{"compound": "ε-indium monoselenide", "system": "Cu(Se) defect (site 1 of 2), 1 in 16", "method": "r2SCAN+rVV10", "lattice constant a [Å]": 4.012, "lattice constant c [Å]": 16.29, "mean distance from the doped site to its 3 nearest neighbours [Å]": 2.683, "change in volume per atom [%]": -3.579}
{"compound": "W2Mo3AlN6", "space_group": "P3m1", "system": "neutral W-on-Al antisite, 48-atom cell", "method": "MS-B86bl", "density of states within about 0.4 eV of the Fermi level [states/eV per atom]": 0.533}
{"compound": "monoclinic V2W2BC3", "space_group": "Cm, no. 8", "method": "SCAN", "calculated band gap [eV]": 0.00}
{"compound": "cubic Sr2InSn(110) surface", "space_group": "Fm-3m, no. 225", "system": "8.5 Å film", "method": "DFT-r2SCAN", "work function [eV]": 3.28}
{"compound": "trigonal HfZrCN", "space_group": "P3m1, no. 156", "method": "r2SCAN+D3(BJ)-ATM", "density of states within about 0.4 eV of the Fermi level [states/eV per atom]": 0.216}
{"compound": "Nb4Rh", "space_group": "R-3m", "system": "(10-11) surface, 11.4 Å film", "method": "DFT-HSE06", "calculated band gap [eV]": 0.00}
{"compound": "Cu10Sn3", "space_group": "P63/m", "system": "Ge substituting for Sn, 1 in 6", "method": "DFT-r2SCAN", "density of states within about 0.4 eV of the Fermi level [states/eV per atom]": 0.220}
{"compound": "rhombohedral VMo2CrO6", "space_group": "R3, no. 146", "system": "Mo(i) (q = 0) defect, 40-atom cell", "method": "DFT-HSE06", "remark": "doubtful: the moment doesn't fit the electron count, so bands are partly filled on this k-mesh", "calculated gap between filled and empty levels [eV]": 0.000, "net spin moment of the cell [μB]": 3, "largest spin moment on one atom [μB]": 2.463}
{"compound": "tetragonal Mg4ZnIn5(110) surface", "space_group": "P4/mmm, no. 123", "system": "6.7 Å film", "method": "r2SCAN+SOC", "work function [eV]": 3.97}
{"compound": "orthorhombic Au2ZnAl2(010) surface", "space_group": "Pmmn, no. 59", "system": "8.7 Å film", "method": "vdW-DF-cx", "work function [eV]": 4.59}
{"compound": "In4AsP3S8Se8", "space_group": "C2", "method": "DFT-r2SCAN", "density [g/cm³]": 3.848, "mean distance to the nearest neighbour [Å]": 2.205, "lattice constant a [Å]": 18.42, "lattice constant b [Å]": 9.352, "lattice constant c [Å]": 8.400, "β of the conventional cell [°]": 115.3}
{"compound": "orthorhombic InAlAs2", "space_group": "Amm2, no. 38", "method": "DFT-PBEsol", "lattice constant a [Å]": 15.60, "lattice constant b [Å]": 5.331, "lattice constant c [Å]": 5.915}
{"compound": "Al5As3Sb2", "space_group": "Cm", "system": "Sn substituting for Sb, 1 in 6", "method": "mBJ", "remark": "doubtful: the moment doesn't fit the electron count, so bands are partly filled on this k-mesh", "net spin moment of the cell [μB]": 0.667, "largest spin moment on one atom [μB]": 0.144}
{"compound": "orthorhombic BaO8Cl2", "space_group": "Fddd, no. 70", "system": "V(O) (q = 0) defect (2-fold site), 44-atom cell, from the pure elements", "method": "DFT-r2SCAN", "formation energy [eV]": 0.32}
{"compound": "orthorhombic CdHg3ZnTe5(100) surface", "space_group": "Imm2, no. 44", "system": "4.5 Å film", "method": "DFT-HSE06", "calculated band gap [eV]": 2.11}
{"compound": "scheelite-type zirconium silicate", "system": "Ti(Zr) defect, 1 in 4", "method": "DFT-r2SCAN", "substitution energy [eV]": 2.46}
{"compound": "tetragonal MgZn2HgTe4", "space_group": "I-4, no. 82", "method": "DFT-PBEsol", "density [g/cm³]": 5.837, "mean distance to the nearest neighbour [Å]": 2.675, "lattice constant a [Å]": 6.295, "lattice constant c [Å]": 12.43, "mean distance from Zn to its 4 nearest neighbours [Å]": 2.633}
{"compound": "WMo3P6Sb2", "space_group": "Cm", "method": "DFT-r2SCAN", "formation energy [eV per atom]": -0.30}
{"compound": "orthorhombic Sn2S3Te", "space_group": "Pmc21, no. 26", "method": "r2SCAN+D3(BJ)", "density of states within about 0.4 eV of the Fermi level [states/eV per atom]": 0.103}
{"compound": "CrAlF6", "space_group": "P-31c", "system": "In substituting for Al, 1 in 6", "method": "r2SCAN+rVV10", "substitution energy [eV]": 4.59}
{"compound": "orthorhombic La2Rh4AgSn3", "space_group": "C222, no. 21", "system": "As(Sn) defect (8-fold site), 1 in 9", "method": "DFT-HSE06", "density of states within about 0.4 eV of the Fermi level [states/eV per atom]": 0.466}
{"compound": "monoclinic TiCu3O4", "space_group": "P2/m, no. 10", "system": "V(Cu) (q = 0) defect (site 3 of 3), 32-atom cell, from the pure elements", "method": "MACE-MPA-0+D3(BJ) (machine-learned potential)", "formation energy [eV]": 0.14}
{"compound": "monoclinic MgAg2SiSSe3", "space_group": "Cm, no. 8", "system": "Cl(Se) defect (site 1 of 2), 1 in 12", "method": "PET-OMat-S (machine-learned potential)", "substitution energy [eV]": 0.07}
{"compound": "tetragonal Ti5ZnSb2(101) surface", "space_group": "I4/mcm, no. 140", "system": "11.4 Å film", "method": "DFT (LDA)", "remark": "doubtful: it includes the strain energy of another functional's geometry", "surface energy [J/m²]": 1.97}
{"compound": "monoclinic In4HgTe3", "space_group": "P2/c, no. 13", "system": "V(In) (q = 0) defect (next to 2 Hg and 4 Te), 32-atom cell", "method": "DFT-r2SCAN", "mean outward shift of the defect site's first shell of neighbours [Å]": -0.014, "largest shift of a host atom [Å]": 0.221}
{"compound": "Hf4Fe", "space_group": "I4/m", "system": "(100) surface, 11.5 Å film", "method": "DFT (LDA)", "net magnetic moment [μB per atom]": 0.00}
{"compound": "monoclinic CsLiPbSe2(001) surface", "space_group": "C2/m, no. 12", "system": "9.8 Å film", "method": "DFT (LDA)", "remark": "doubtful: it includes the strain energy of another functional's geometry", "surface energy [J/m²]": 0.16}
{"compound": "hexagonal La3Co3Bi(0001) surface", "space_group": "P63/m, no. 176", "system": "10.6 Å film", "method": "DFT-PBEsol", "net magnetic moment [μB per atom]": 0.00}
{"compound": "trigonal Ag2HfCl6", "space_group": "P-31m, no. 162", "system": "two-dimensional crystal, 2 layers", "method": "HSE06+D3", "cleavage energy [J/m²]": 0.15}
{"compound": "trigonal HfTaS2Se2", "space_group": "P3m1, no. 156", "method": "rev-vdW-DF2", "density of states within about 0.4 eV of the Fermi level [states/eV per atom]": 0.346}
{"compound": "Ba3TaSn2O9", "space_group": "P4/mmm", "system": "F substituting for O (site 4 of 4), 1 in 18", "method": "rMS-RPBEl", "density of states within about 0.4 eV of the Fermi level [states/eV per atom]": 0.125}
{"compound": "orthorhombic Ca5Zn2Sb", "space_group": "Fmmm, no. 69", "method": "r2SCAN-L", "density of states within about 0.4 eV of the Fermi level [states/eV per atom]": 0.869}